crystal & case & theory & remark & result \\
\hline
the aqueous oxidation of the Si-H bond of Si(OSiH3)2(SiH3)-H (a cluster model of silicon's native oxide) by H2O2 with HF & 3 further explicit waters, etchant at 1 mol/L, its parts already together, multistep oxidation & ωB97M-V/C-PCM//B3LYP-D4 & this method missed its lab check; the change with temperature is unreliable & per-bond log10 TST rate (rate in s⁻¹) for 1 M preassociated etchant at T = 80 °C -8.9 \\
hydroxylated monoclinic HfO2(-111), with 2.3 terminal OH and 2.3 bridging OH per nm² & band of the Hf-O stretch of OH bonded to two Hf (mixed with the bend of OH bonded to two Hf; the higher in wavenumber of 2 such; one mode per cell) at the reacting site before the step O-HfCl3* + H2O → O-HfCl2(OH)* + HCl (earlier: HfCl4 binds at O-H and loses Cl as HCl), 1.3 nm² cell & rev-vdW-DF2 & such values missed their lab check in r2SCAN+rVV10; less sure, as it couples to atoms that were held & harmonic frequency 592 1/cm \\
CuAu-type In₀.₅Ga₀.₅As & Si–H defect pair (Si_{In}–Hᵢ), In and Ga in alternate (001) planes (the real alloy is mostly random), charge 0, Cs symmetry, local vibrational mode: the highest of 5, mainly a stretch of Si-H & RPBE at r2SCAN's lattice & - & harmonic wavenumber for a supercell of 64 lattice sites with single-k-point sampling 1868 1/cm \\
AlN & Ga–Zn defect pair (Ga_{Al}–Zn_{Al}), charge +1, spin 1, about Cs symmetry, nucleus: Al with 4 N at 1.87 to 1.90 Å, 3.75 Å from the atom with the most spin, mean of 2 alike & r2SCAN on HSE06 geometries & the isotropic part lacks core polarization & isotropic component of the aluminum-27 hyperfine interaction -11.4 MHz; ²⁷Al dipolar hyperfine coupling b (A_∥ = a_iso + 2b) 0.47 MHz \\
amorphous SiO₂ with a surface OH density of 4.1 nm⁻² & Cl atom (in a molecule with no bond to the surface; bonded to Si; one of 2 alike) of intact adsorbed SiMe2Cl2, θ = 0.69 nm⁻² & HSE06 ΔSCF on r2SCAN+rVV10 geometries & its lab check passed, but had no case like this; one small patch, and a learned potential made the glass; the surface is metastable, as it has a lower form & Cl 2p3/2 binding energy (referenced to the vacuum level of the adsorbate-free surface, calibrated to one measured line) 205.45 eV \\
glassy Ga₂O₃ & reaction Ga-O + H2S → Ga-SH + H-O of one molecule with one Ga-O bond, product structure from scission of a representative 1.85 Å bond in a 126° Ga–O–Ga bridge, target Ga originally bound to 5 O, departing O to 2 Ga & r2SCAN+rVV10 & a learned potential made the glass; other bonds change too; the attacked bond doesn't fully break & Bader atomic charge Q of the attacked gallium centre 1.98 e; Bader charge of the leaving oxygen -1.30 e; net atomic charge of the molecule's S from Bader analysis -0.48 e; atoms-in-molecules (AIM) net charge of the transferred hydrogen 0.66 e \\
unsupported 5-cation-layer Hf₀.₅Zr₀.₅O₂ (111) slab cleaved from the centrosymmetric orthorhombic Pbcn phase & indices based on a 4.9 × 5.7 × 5.2 Å unit cell, layered Hf/Zr ordering, 4 adsorbed H₂O per face, 48 Å² surface cell & LDA on r2SCAN+rVV10 geometries & the same calculation in r2SCAN+rVV10 missed its lab check; the bare film is only metastable & adsorption energy per H₂O relative to the bare film (negative if favorable) -1.656 eV \\
reaction Cu(acac)2* → Cu(acac)* + acac* on Al-terminated θ-CuAl2(001) precovered with 1.1 acac per nm² & 1.83 nm² cell, acac: acetylacetonate & RPBE//rev-vdW-DF2 & the saddle has no imaginary mode on a rigid slab; the clean surface's value is doubtful; it binds differently on the clean surface & difference in gas-referenced transition-state energy between the covered and clean surfaces (covered − clean) 0.06 eV \\
bilayer of PtSSe (Se-Pt-S from the bottom) on H-MoTe2 in AbA CbA stacking & stacking written from the bottom layer up, anion sites capitalized, lattice mismatch fully accommodated by strain & r2SCAN+rVV10 & not checked against measurements & valence-band maximum (VBM) at K vs. vacuum above the slab -5.979 eV; layer-projected weight of the valence band maximum (VBM) on layer 1 from the bottom 99 %; layer-projected weight of the valence band maximum (VBM) on layer 2 from the bottom 1 %; conduction band minimum at 0.73 of the way along Γ–K relative to the top vacuum level -4.913 eV; share of the CBM partial charge density in layer 1 from the bottom 13 %; share of the CBM partial charge density in layer 2 from the bottom 87 % \\
h-BN-like Al₀.₇₅Sc₀.₂₅N with 6.25% Hf and 2.08% compensating vacancies on the cation sublattice, constrained to be planar & epitaxially strained to the (0001) plane of the wurtzite phase at -2% biaxial strain, single Al₃₂Sc₁₂Hf₃N₄₈ SQS & LDA & not checked against measurements & unit-cell dimension a 3.193 Å; lattice constant c 4.518 Å \\
Si₂H₆/IrSi(011) (b < a < c setting, Si-terminated) with 5.1 F/nm² preadsorbed & 1.57 nm² surface supercell & optB88-vdW//rev-vdW-DF2 & the same calculation in rev-vdW-DF2 missed its lab check on clean surfaces; an adsorbed state may be short-lived; it may split as it lands & binding energy to the surface (negative if bound) -0.87 eV \\
4H-SiC & Mo on the Si site, 4H polytype, charge -1, spin 3/2, on the quasi-cubic site of Si, about Cs symmetry, nucleus: Si with 4 C at 1.85 to 1.89 Å, 3.11 Å from the atom with the most spin, mean of 2 alike & HSE06 & the isotropic part lacks core polarization & ²⁹Si A-tensor principal component of least magnitude -25.3 MHz; ²⁹Si principal hyperfine coupling constant (intermediate in magnitude) -25.6 MHz; largest-magnitude principal component of A(²⁹Si) -28.6 MHz \\
free pair of neutral lutetium and tantalum atoms & most stable electronic state found within the spin-unrestricted approach & scalar-relativistic r2SCAN & - & 2M_S at R = 0.5 Å 0.00; 2M_S at R = 0.7 Å 0.00; 2M_S at R = 0.8 Å 2; 2M_S at R = 0.9 Å 2; 2M_S at R = 1 Å 2; 2M_S at R = 1.1 Å 2 \\
Ti(CH₃NCH₂)(N(CH₃)₂)3 on a Ti₅Si₃(0001) surface with Si and Ti atoms in its terminating layer & - & r2SCAN+rVV10//rev-vdW-DF2 & the same calculation in rev-vdW-DF2 missed its lab check; run without spin, with rev-vdW-DF2's change with spin added; the program warned about an electronic state; some starts fell apart, so it may be short-lived & formation energy w.r.t. Ti(s) + CH₄(g) + NH₃(g) + H₂(g) 3.41 eV \\
antipolar orthorhombic (Pbca) Hf₀.₅Zr₀.₅O₂ doped with 3.12 cat.% Be, charge-compensated by oxygen vacancies on 1.56% of the O sites & lattice-matched to the polar phase's (001) plane under -2% biaxial strain, own minimum-energy orientation, cation disorder from a single Zr₁₆Hf₁₅BeO₆₃ SQS & PBEsol & not checked against measurements & total energy relative to the ferroelectric orthorhombic (Pca2_1) film -35.5 meV per formula unit \\
Si(NH₂)₂(OH)-NHSiH₃ + H₃PO₄ reaction in water (Si–N bond breaking, silicon nitride cluster model) & with 6 extra explicit water molecules and 1 M etchant, via an associative route & PBE0-D3(BJ)/SMD//B3LYP-D4 & this method missed its lab check & G(INT3, adduct) − G(separated reactants) at 25 °C -37.3 kJ/mol; relative Gibbs energy of TS4 (hydrogen transfer, 25 °C, separated reactants taken as zero) -36.0 kJ/mol; free energy of the adduct INT4 relative to the isolated reactants at 25 °C -35.8 kJ/mol; ΔG‡ of TS5 measured from the separated reactants (2 H transfers, 25 °C) -31.7 kJ/mol; G(fifth intermediate, adduct) − G(separated reactants) at 25 °C -67.8 kJ/mol; Gibbs energy ΔG of transition state 6 (silicon–nitrogen bond cleavage) at 25 °C referenced to the reactants at infinite separation -46.0 kJ/mol \\